Simulation summary

Compound, Symmetry, Case, Functional, Remark, Result
NH₃ on Ge(110) whose top Ge atoms each carry one H, -, "molecular adsorbate, areal density 0.74 nm⁻²", r²SCAN+rVV10, -, "d_min(N_ads···Ge_surf), nonbonded 3.42 Å; largest adsorption-induced change in N-H bond length 0.001 Å"
adsorbate-free cubic-phase TaN(100) with structural distortion, -, "surface Ta atom (bonded to 5 N, and to S of the adsorbate; 0.6 Å below the adsorbate-free surface's top heavy atom; one of 2 alike) beside reacted H2S (split into SH (on Ta) and H (on Ta)), 0.65 nm⁻² coverage", PBEsol ΔSCF on r²SCAN+rVV10 geometries, "its lab check passed, but had no case like this; the thin slab distorts; the surface is metastable, as it has a lower form; the slab is probably too thin, so it may be 0.4 eV off; its calibration, in a metal, may not carry over; other products may be lower", "Ta 4f7/2 binding energy (referenced to the Fermi level, calibrated to one measured line) 23.59 eV"
gaseous Ru(CO)4(CNMe), -, name: tetracarbonyl(methyl isocyanide)ruthenium, ωB97X-D3(BJ), -, distance from the Ru centre to the nearest ligand C atom 1.930 Å; maximum Ru–C distance (central atom to ligand) 2.008 Å; minimum C-Ru-C angle 89 deg; maximum C-Ru-C angle 180 deg
OH-terminated amorphous InGaZnO₄ (6.9 OH nm⁻²), -, "C atom (bonded to 3 H and N; one of 8 alike) of intact adsorbed Sn(NMe2)4, 0.86 nm⁻² coverage", HSE06 ΔSCF on r²SCAN+rVV10 geometries, "not checked against measurements; one small patch, and a learned potential made the glass; the surface is metastable, as it has a lower form; at best metastable, as a reacted form is lower", C 1s BE shift vs. C bonded to 3 H and N in Sn(NMe2)4(g) -0.35 eV
β-Si₃N₄(0001) with OH and NH coverages of 6.0 and 6.0 nm⁻², -, "band of the torsion of OH bonded to Si (mixed with the bend of NH bonded to two Si; 3 modes per cell), 1.5 nm² surface cell", rev-vdW-DF2, "not checked against measurements; less sure, as it couples to atoms that were held", "infrared intensity I⊥ (per cell, field perpendicular to the surface plane) 220 km/mol"
I41/amd TiO₂ (anatase) as a freestanding (112) slab 6 cation layers thick, -, "surface excess of 1 O per 29 Å² on each side, as peroxo species", LDA on r²SCAN+rVV10 geometries, not checked against measurements; these methods wrongly put other TiO2 phases below rutile, 0 K formation energy E_f relative to bulk rutile (P42/mnm) and O₂(g) 283.1 meV per cation; bulk energy difference ΔE (parent crystal minus P42/mnm rutile) -35.8 meV per cation
two-atom system of uncharged Se and Cd in free space, -, "lowest-energy electronic solution found, interaction potential in units of the bare nucleus–nucleus Coulomb energy", scalar-relativistic r²SCAN, not checked against measurements, V(r)/[Z₁Z₂e²/(4πε₀r)] at a separation of 1.3 Å 0.00251; V(r)/[Z₁Z₂e²/(4πε₀r)] at a separation of 1.4 Å 0.00172; V(r)/[Z₁Z₂e²/(4πε₀r)] at a separation of 1.5 Å 0.00116; V(r)/[Z₁Z₂e²/(4πε₀r)] at a separation of 1.6 Å 0.000762; V(r)/[Z₁Z₂e²/(4πε₀r)] at a separation of 1.8 Å 0.000265; V(r)/[Z₁Z₂e²/(4πε₀r)] at a separation of 2 Å 2.01e-05
ZrO2, Pca21, interstitial Ar, r²SCAN with HSE06 band edges, the carriers may be the host's own; a lower state may be missing, lowest stable charge state q -2 e
gas-phase ion-pair formation e⁻ + BEt2Cl → BEt2⁺ + Cl⁻ + e⁻, -, -, B2GP-PLYP-D3(BJ)//ωB97X-D3(BJ), not checked against measurements, thermodynamic threshold energy at 0 K 7.62 eV
Ta (tantalum metal), Im3̄m, Ag_Ta at the unstable stacking fault along the 1/2[11̄1] slip path on (110), PBEsol on r²SCAN geometries, not checked against measurements, segregation energy at the site closest to the fault plane (negative = bound) 0.059 eV
gas-phase reaction MoI5 → MoI4 + I, -, -, a collision-limit estimate on r²SCAN-D4//PBE0-D3(BJ), not checked against measurements, upper bound on log10(k∞/s⁻¹) at 200 °C 8.6; upper bound on log10(k∞/s⁻¹) at 300 °C 10.0; upper bound on log10(k∞/s⁻¹) at 400 °C 10.9
bare Cu(111), -, "reaction Hf(MeCp)2Me(OMe) → Hf(MeCp)2(OMe)* + Me* (Hf(MeCp)2Me(OMe) = methoxo(methyl)bis(methylcyclopentadienyl)hafnium) at a full inhibitor layer of acetylacetone (enol) (bound by Hacac → C5H7O2* + ½ H2; 2.7 per nm²), less one molecule per cell,, 1.48 nm² cell, gas at 10 Pa", transition-state theory on optB88-vdW//r²SCAN+rVV10, "not checked against measurements; a lower path may exist; from a constrained structure, not a true saddle; the inhibitors move aside, over an unknown barrier; with estimated vibrations", "Arrhenius activation energy for reaction from the adsorbed state (250 °C) 1.54 eV; log10 of the forward rate constant from the adsorbed state (s⁻¹) at 250 °C -3.2; log10(k_rev/s⁻¹) at 250 °C 4.6; log10 of the forward rate per site in s⁻¹ at 250 °C, ignoring the reverse reaction -6.1"
Si(001)-(2×1) with no spectator adsorbates around the reaction site, -, "reaction AsH2* → AsH* + H* (decomposition of an adsorbed fragment; the group's H moves to a surface Si atom that is two bonds from its site, and its As atom bonds to a surface Si atom that is two bonds from its site) at the two atoms of one dimer (Si-AsH2 and Si-H), 2.36 nm² supercell", transition-state theory on HSE06-D3(BJ)//r²SCAN+rVV10, r2SCAN+rVV10 missed its lab check on barriers; a bare dimer is flat rather than buckled in some state; a spin crossing wasn't calculated, log10 of the rate constant in s⁻¹ at 400 °C 7.0; log10 of the rate constant in s⁻¹ at 600 °C 8.4; log10 of the rate constant in s⁻¹ at 800 °C 9.2; log10 of the rate constant in s⁻¹ at 1000 °C 9.8
α-cristobalite SiO2(101) with 4.9 single silanols per nm², -, "Cl atom (bonded to Zr; accepting an H bond from O; one of 4 alike) of intact adsorbed ZrCl4, coverage 0.61 per nm²", r²SCAN ΔSCF on r²SCAN+rVV10 geometries, "its lab check passed, but had no case like this", Cl 2p3/2 XPS binding energy referred to the vacuum level of the surface before adsorption and calibrated to a single measured peak 204.05 eV
m-HfO₂ (space group P21/c) with substitutional Al at 6.25% of cation sites and F at 3.12% of anion sites, -, "zero stress, one Hf₃₀Al₂O₆₂F₂ special quasirandom structure (SQS)", r²SCAN+rVV10, not checked against measurements, mean optical dielectric constant 4.44
extra Mo atom in PSG with P:Si = 1:8, -, Fermi level in the centre of the gap, r²SCAN+rVV10 on r²SCAN geometries, not checked against measurements; the glass is a bond-switching model; no lower charge was tried, thermodynamically stable charge state 0.00 e